* hafnium tritelluride (space group P2₁/m): vdW-DF3-opt2 theoretical density 8.16 g/cm^3, formation energy with respect to competing phases -10 meV atom⁻¹, Fermi-level density of states 0.33 per eV per atom
* Al₂N₁₀Si₂Ti₅ (space group P3̄m1): r2SCAN volume per atom 10.0 Å3/atom
* lithium bismuth sulfide (LiBiS₂) (space group R3̄m): the Wannier-Mott model (on r2SCAN's masses and permittivity) (remark: by the Wannier-Mott model) theoretical exciton binding energy included in the optical gap 0.05 eV
* Re-Ru-Al compound Re₄RuAl₃ (space group P4/mmm): LDA 58.4 nm reflectivity calculated with time-dependent DFT 32.2 %, 30.4 nm reflectivity calculated with time-dependent DFT 0.21 %, TDDFT absorption depth at 58.4 nm 6.5 nm, TDDFT absorption depth at 30.4 nm 44.1 nm
* samarium magnesium aluminum sulfide (Sm₃MgAlS₇) (space group P6₃): HSE06 volume per atom 21.6 Å3/atom
* NiPd4O5 (space group Ama2): r2SCAN+U energy of the lowest non-ferromagnetic order relative to the ferromagnetic state -5 meV per magnetic atom
* F₆LiRb₂Sb (space group Fm3̄m): rev-vdW-DF2 total magnetic moment per atom 0.00 Bohr magnetons per atom
* LaSSe (space group P4bm): HSE06 phonon mean-free-path at a normalised accumulated thermal conductivity of 0.5 at 300 K (Peierls–Boltzmann equation, HSE06) 30.0 nm, four-phonon scattering fraction for heat-carrying phonons at 300 K (BTE, HSE06) 5.0 %
* indium selenide (In₄Se₅) (space group P3̄m1): r2SCAN compression modulus 29 GPa
* scandium titanium carbide (ScTi₃C₄) (space group Pm3̄m), (221) face: r2SCAN E_surf 2.15 J m⁻²
* lithium tantalum oxide (LiTaO₂) (space group R3m): DD-r2SCANH with spin-orbit coupling theoretical bandgap 2.71 eV
* hafnium telluride (HfTe) (space group P6̄m2), (112̄0) face: r2SCAN electron work function 3.52 eV